{"formula": "TlInCdGeTe4", "sg": "I222", "xc": "LDA", "remark": "doubtful: it includes the strain energy of another functional's geometry", "formation enthalpy [eV atom⁻¹]": -0.13}
{"formula": "ordered W0.75Mo0.25O3", "sg": "I4mm", "case": "at 9 GPa", "xc": "r2SCAN", "calculated band gap [eV]": 0.72}
{"formula": "InAlS2Se", "sg": "Cmc2_1", "xc": "LDA", "reciprocal of the direction-averaged inverse hole effective mass [m0]": 0.872}
{"formula": "HfNi2Si2", "sg": "I4/mmm", "case": "-0.5% uniaxial strain along [110]", "xc": "SG4", "density of states N(E) averaged over approximately E_F ± 0.2 eV [states/eV per atom]": 0.533, "strain energy [meV per atom]": 0.234, "uniaxial stress (+ tensile, − compressive) [GPa]": -1.120}
{"formula": "MnFe2PdPt2", "sg": "P4mm", "xc": "PBEsol", "remark": "not the ground state", "incompressibility [GPa]": 204}
{"formula": "Mg2CdY3Cu3", "sg": "Amm2", "case": "-0.75% biaxial strain in the (001) plane", "xc": "HISS", "density of states N(E) averaged over approximately E_F ± 0.2 eV [states/eV per atom]": 0.609, "strain energy [meV per atom]": 0.823, "mean in-plane normal stress in the tension-positive convention [GPa]": -0.782}
{"formula": "VCoSi", "sg": "Pnma", "case": "+3% biaxial strain in the (010) plane", "xc": "r2SCAN", "density of states N(E) averaged over approximately E_F ± 0.4 eV [states/eV per atom]": 0.648, "mean in-plane normal stress in the tension-positive convention [GPa]": 8.213}
{"formula": "ordered Ta0.25Nb0.75P", "sg": "P2_1/m", "case": "at 3 GPa", "xc": "WC", "density of states N(E) averaged over approximately E_F ± 0.4 eV [states/eV per atom]": 0.575}
{"formula": "MnCo2Fe9", "sg": "P4/mmm", "xc": "r2SCAN", "remark": "doubtful: it relaxed to a cell whose proportions differ from the given one's by over 8%", "atomic volume [Å^3/atom]": 12.1}
{"formula": "HfTiS2Se2", "sg": "Cm", "xc": "SCAN+rVV10", "remark": "doubtful: the gap is so narrow that the bands may be inverted", "electron effective mass m* [m0]": 0.59}
{"formula": "Co2Ir6Ni", "sg": "Fmmm", "xc": "PBEsol", "density of states N(E) averaged over approximately E_F ± 0.2 eV [states/eV per atom]": 1.126, "degree of spin polarisation around E_F [%]": -3.61, "maximum local spin moment [μB]": 1.190}
{"formula": "Sn3Hg3Se5Te", "sg": "P4mm", "xc": "BLYP", "density of states N(E) averaged over approximately E_F ± 0.4 eV [states/eV per atom]": 0.288}
{"formula": "YCdAsO", "sg": "P4/nmm", "xc": "LDA+SOC", "electron effective mass m* [m0]": 0.13}
{"formula": "RhGa", "sg": "P2_13", "case": "+1% biaxial strain in the (001) plane", "xc": "r2SCAN", "calculated band gap [eV]": 0.00}
{"formula": "Ba3La6CoNi2", "sg": "P-31m", "xc": "HSE06", "calculated band gap [eV]": 0.00}
{"formula": "SrRh2SiGe", "sg": "I4mm", "xc": "PBEsol", "length of lattice vector a [Å]": 4.130, "c-axis lattice parameter [Å]": 10.54, "crystallographic density D_x [g cm⁻³]": 7.285, "average nearest-neighbour interatomic distance [Å]": 2.552}